Simulation summary

Within r²SCAN with half a core hole, an O atom (neighbours Zn at 1.99 Å (which has 4 O), Zn at 2.00 Å (4 O), Zn at 2.07 Å (4 O), In at 2.33 Å (6 O), In at 2.34 Å (6 O)) in non-crystalline In-Zn oxide of metal composition In:Zn = 1:5 (pristine, quenched model 5, 1 eV broadening, energies calibrated against the measured ZnO peak) (remark: not checked against measurements; a learned potential made the glass) is found to have an O K-edge XANES peak height (absolute cross section, peak 1 of 2) of 0.95 Mb and a X-ray absorption cross-section σ at the 2nd of 2 O K-edge peaks of 1.38 Mb.

An O atom (neighbours Zn at 1.92 Å (which has 4 O), Zn at 1.94 Å (4 O), In at 2.09 Å (5 O), Zn at 2.10 Å (5 O)) in amorphous In-Zn oxide (In:Zn = 1:2) (defect-free, quenched sample 4, 1 eV broadening, energy scale calibrated to ZnO's measured peak) was studied in r²SCAN with half a core hole (remark: not checked against measurements; a learned potential made the glass), where its O K-edge XANES peak height (absolute cross section, peak 1 of 3) equals 1.05 Mb, its X-ray absorption cross-section σ at the 2nd of 3 O K-edge peaks equals 0.85 Mb and its σ_peak (O K-edge XAS, peak 3 of 3) equals 0.46 Mb.

Within r²SCAN with a full core hole, an O atom (neighbours In at 2.05 Å (which has 5 O), In at 2.10 Å (5 O), In at 2.15 Å (5 O)) in InGaZnO4 in the amorphous phase (pristine, quenched model 4, 1 eV broadening, energies calibrated against the measured ZnO peak) (remark: not checked against measurements; a learned potential made the glass) is found to have an O K-edge XANES peak height (absolute cross section, peak 1 of 5) of 1.09 Mb, a X-ray absorption cross-section σ at the 2nd of 5 O K-edge peaks of 0.74 Mb, a σ_peak (O K-edge XAS, peak 3 of 5) of 0.64 Mb, an absolute height of the 4th of 5 oxygen K-edge XAS peaks of 0.56 Mb and an absolute height of the 5th of 5 oxygen K-edge XAS peaks of 0.45 Mb.

Within r²SCAN with a full core hole, an O atom (neighbours Ga at 2.00 Å (which has 5 O), In at 2.09 Å (5 O), In at 2.16 Å (6 O), In at 2.44 Å (7 O)) in non-crystalline In-Ga oxide of metal composition In:Ga = 2:1 (pristine, quenched model 2, 1 eV broadening, energies calibrated against the measured ZnO peak) (remark: not checked against measurements; a learned potential made the glass) is found to have an O K-edge XANES peak height (absolute cross section, peak 1 of 3) of 1.00 Mb, a X-ray absorption cross-section σ at the 2nd of 3 O K-edge peaks of 0.80 Mb and a σ_peak (O K-edge XAS, peak 3 of 3) of 0.39 Mb.

An O atom (neighbours In at 2.13 Å (which has 5 O), In at 2.14 Å (5 O), In at 2.25 Å (6 O), In at 2.37 Å (6 O)) in non-crystalline In-Zn oxide of metal composition In:Zn = 5:1 (quenched structure 1 without defects, reorganized into a lower-energy form, spectrum broadened by 1 eV, energy scale aligned using the measured ZnO peak) was studied in LAK with a full core hole on r²SCAN geometries (remark: not checked against measurements; a learned potential made the glass), where its O K-edge XANES peak height (absolute cross section, peak 1 of 2) equals 1.26 Mb and its X-ray absorption cross-section σ at the 2nd of 2 O K-edge peaks equals 0.67 Mb.

Within LAK with a full core hole on r²SCAN geometries, an O atom (neighbours Ga at 1.90 Å (which has 5 O), In at 2.01 Å (4 O), In at 2.03 Å (5 O); 2.67 Å from the defect) at an O vacancy (charge 0; the missing O was bonded to 4 In; nearest metals In at 1.9 Å, In at 2.3 Å, In at 2.6 Å, In at 2.6 Å and In at 2.8 Å) in amorphous In-Ga-Zn-O (In:Ga:Zn = 3:1:1) (broadening = 1 eV, energy calibrated to expt. ZnO peak) (remark: not checked against measurements; a learned potential made the glass; it may ionize in a larger cell) is found to have an O K-edge XANES peak height (absolute cross section, peak 1 of 5) of 0.57 Mb, a X-ray absorption cross-section σ at the 2nd of 5 O K-edge peaks of 0.60 Mb, a σ_peak (O K-edge XAS, peak 3 of 5) of 0.68 Mb, an absolute height of the 4th of 5 oxygen K-edge XAS peaks of 0.84 Mb and an absolute height of the 5th of 5 oxygen K-edge XAS peaks of 0.38 Mb.

An O atom (neighbours Ga at 1.95 Å (which has 5 O), Zn at 2.11 Å (3 O), In at 2.34 Å (5 O), In at 2.36 Å (6 O), In at 2.46 Å (5 O); 2.1 Å from the defect) at an O vacancy (charge 0; the missing O was bonded to 2 In and 1 Zn; nearest metals Zn at 1.3 Å, In at 2.1 Å, In at 2.2 Å, Ga at 2.9 Å and Ga at 3.0 Å) in amorphous In-Ga-Zn-O (In:Ga:Zn = 2:1:3) (broadening = 1 eV, energy calibrated to expt. ZnO peak) was studied in r²SCAN with half a core hole (remark: not checked against measurements; a learned potential made the glass), where its O K-edge XANES peak height (absolute cross section, peak 1 of 4) equals 0.99 Mb, its X-ray absorption cross-section σ at the 2nd of 4 O K-edge peaks equals 0.92 Mb, its σ_peak (O K-edge XAS, peak 3 of 4) equals 0.90 Mb and its absolute height of the 4th of 4 oxygen K-edge XAS peaks equals 0.55 Mb.

Within LAK with a full core hole on r²SCAN geometries, an O atom (neighbours In at 2.03 Å (which has 5 O), In at 2.04 Å (6 O), In at 2.10 Å (6 O)) in amorphous In-Ga oxide (In:Ga = 1:1) (defect-free, quenched sample 7, 1 eV broadening, energy scale calibrated to ZnO's measured peak) (remark: not checked against measurements; a learned potential made the glass) is found to have an O K-edge XANES peak height (absolute cross section, peak 1 of 2) of 0.95 Mb and a X-ray absorption cross-section σ at the 2nd of 2 O K-edge peaks of 0.79 Mb.

The mean spectrum of 8 random O atoms in amorphous In-Ga-Zn-O (In:Ga:Zn = 2:3:1) (pristine, quenched model 6, 1 eV broadening, energies calibrated against the measured ZnO peak) was studied in LAK with a full core hole on r²SCAN geometries (remark: not checked against measurements; a learned potential made the glass), where its O K-edge peak absorption cross section (single peak) equals 1.06 Mb.

An O atom (neighbours Ga at 1.85 Å (which has 4 O), Zn at 2.07 Å (5 O), In at 2.09 Å (5 O); 2.43 Å from the defect) at an O vacancy (charge +2; the missing O was bonded to 1 In and 2 Ga; nearest metals Ga at 2.4 Å, In at 2.5 Å, Ga at 2.5 Å, Zn at 2.9 Å and Zn at 3.3 Å) in amorphous In-Ga-Zn-O (In:Ga:Zn = 1:3:2) (broadening = 1 eV, energy calibrated to expt. ZnO peak) was studied in r²SCAN with half a core hole (remark: not checked against measurements; a learned potential made the glass), where its O K-edge XANES peak height (absolute cross section, peak 1 of 2) equals 1.25 Mb and its X-ray absorption cross-section σ at the 2nd of 2 O K-edge peaks equals 0.82 Mb.

An O atom (of a hydroxyl; neighbours Ga at 1.87 Å (which has 4 O), Ga at 1.89 Å (5 O); H at 1.016 Å; 1.02 Å from the defect) at interstitial H (charge +1; as a hydroxyl; nearest metals Ga at 2.3 Å, Ga at 2.6 Å, In at 2.7 Å, Ga at 2.8 Å and In at 3.0 Å) in amorphous In-Ga-Zn-O (In:Ga:Zn = 1:2:1) (broadening = 1 eV, energy calibrated to expt. ZnO peak) was studied in LAK with a full core hole on r²SCAN geometries (remark: not checked against measurements; a learned potential made the glass), where its O K-edge XANES peak height (absolute cross section, peak 1 of 3) equals 1.39 Mb, its X-ray absorption cross-section σ at the 2nd of 3 O K-edge peaks equals 1.28 Mb and its σ_peak (O K-edge XAS, peak 3 of 3) equals 0.38 Mb.

Within LAK with a full core hole on r²SCAN geometries, an O atom (neighbours Ga at 1.85 Å (which has 4 O), Ga at 1.89 Å (4 O), Ga at 1.98 Å (3 O); 3.07 Å from the defect) at an O vacancy (charge 0; the missing O was bonded to 1 Ga and 3 Zn; nearest metals Zn at 1.6 Å, Ga at 1.6 Å, Zn at 1.8 Å, Ga at 3.0 Å and Zn at 3.0 Å) in non-crystalline Ga-Zn oxide of metal composition Ga:Zn = 1:1 (broadening = 1 eV, energy calibrated to expt. ZnO peak) (remark: not checked against measurements; a learned potential made the glass) is found to have an O K-edge XANES peak height (absolute cross section, peak 1 of 2) of 0.93 Mb and a X-ray absorption cross-section σ at the 2nd of 2 O K-edge peaks of 1.10 Mb.

Within r²SCAN with half a core hole, an O atom (neighbours Ga at 1.79 Å (which has 4 O), Zn at 1.91 Å (4 O), Zn at 1.94 Å (4 O)) in amorphous In-Ga-Zn-O (In:Ga:Zn = 1:3:6) (pristine, quenched model 6, 1 eV broadening, energies calibrated against the measured ZnO peak) (remark: not checked against measurements; a learned potential made the glass) is found to have an O K-edge peak absorption cross section (single peak) of 1.33 Mb.

The mean spectrum of 8 random O atoms in amorphous In-Ga-Zn-O (In:Ga:Zn = 1:4:1) (pristine, quenched model 3, 1 eV broadening, energies calibrated against the measured ZnO peak) was studied in LAK with a full core hole on r²SCAN geometries (remark: not checked against measurements; a learned potential made the glass), where its O K-edge XANES peak height (absolute cross section, peak 1 of 2) equals 0.98 Mb and its X-ray absorption cross-section σ at the 2nd of 2 O K-edge peaks equals 0.74 Mb.

Within r²SCAN with half a core hole, an O atom (neighbours In at 2.07 Å (which has 5 O), In at 2.18 Å (6 O), In at 2.23 Å (5 O), In at 2.47 Å (6 O)) in amorphous In-Ga-Zn-O (In:Ga:Zn = 5:1:3) (pristine, quenched model 6, 1 eV broadening, energies calibrated against the measured ZnO peak) (remark: not checked against measurements; a learned potential made the glass) is found to have an O K-edge XANES peak height (absolute cross section, peak 1 of 5) of 1.04 Mb, a X-ray absorption cross-section σ at the 2nd of 5 O K-edge peaks of 0.81 Mb, a σ_peak (O K-edge XAS, peak 3 of 5) of 0.89 Mb, an absolute height of the 4th of 5 oxygen K-edge XAS peaks of 0.41 Mb and an absolute height of the 5th of 5 oxygen K-edge XAS peaks of 0.44 Mb.

An O atom (of a hydroxyl; neighbours Ga at 1.96 Å (which has 5 O), In at 2.13 Å (6 O); H at 0.989 Å; 0.99 Å from the defect) at interstitial H (charge +1; as a hydroxyl; nearest metals Ga at 2.5 Å, Ga at 2.6 Å, In at 2.7 Å, Ga at 3.2 Å and Ga at 3.4 Å) in amorphous In-Ga oxide (In:Ga = 1:5) (1 eV broadening, energy scale calibrated to ZnO's measured peak) was studied in r²SCAN with a full core hole (remark: not checked against measurements; a learned potential made the glass; includes a lasting rearrangement of the glass), where its O K-edge XANES peak height (absolute cross section, peak 1 of 2) equals 0.87 Mb and its X-ray absorption cross-section σ at the 2nd of 2 O K-edge peaks equals 1.17 Mb.